Formula	Space group	Theory	Result
C$_{10}$H$_{21}$NO$_{7}$Zn	P$\bar{1}$, no. 2	r²SCAN+rVV10	Zn quadrupolar coupling constant C$_{Q}$ (absolute value) 12.3 MHz; highest NQR transition frequency for Zn 3.59 MHz
Y3MgNi	P21/m	r²SCAN	Ni quadrupolar coupling constant C$_{Q}$ (absolute value) 34.3 MHz; highest NQR transition frequency for Ni 18.1 MHz
Cs2S2O7	C2/c	r²SCAN	S quadrupolar coupling constant C$_{Q}$ (absolute value) 13.2 MHz; highest NQR transition frequency for S 6.61 MHz
Ba2InAl4Ge3	P-4m2	r²SCAN	In quadrupolar coupling constant C$_{Q}$ (absolute value) 220 MHz; highest NQR transition frequency for In 36.7 MHz
Eu$_{3}$Cu$_{2}$Zn$_{2}$P$_{4}$	P$\bar{3}$m1, no. 164	r²SCAN	Zn quadrupolar coupling constant C$_{Q}$ (absolute value) 3.56 MHz; highest NQR transition frequency for Zn 1.07 MHz
SrMgIn3	I-4m2	r²SCAN	Mg quadrupolar coupling constant C$_{Q}$ (absolute value) 5.40 MHz; highest NQR transition frequency for Mg 1.62 MHz
TiNb2Ge2	P4/mbm	r²SCAN	Nb quadrupolar coupling constant C$_{Q}$ (absolute value) 14.9 MHz; highest NQR transition frequency for Nb 2.30 MHz; V$_{zz}$ at the Ge nucleus 5.62 ×10²¹ V/m²; asymmetry parameter of the electric field gradient at Ge 0.16; Ge quadrupolar coupling constant C$_{Q}$ (absolute value) 26.6 MHz; highest NQR transition frequency for Ge 4.43 MHz
Sc$_{2}$HfRh	Cmcm, no. 63	r²SCAN	Hf quadrupolar coupling constant C$_{Q}$ (absolute value) 1504 MHz; highest NQR transition frequency for Hf 298 MHz; V$_{zz}$ at the Rh nucleus 11.1 ×10²¹ V/m²; asymmetry parameter of the electric field gradient at Rh 0.19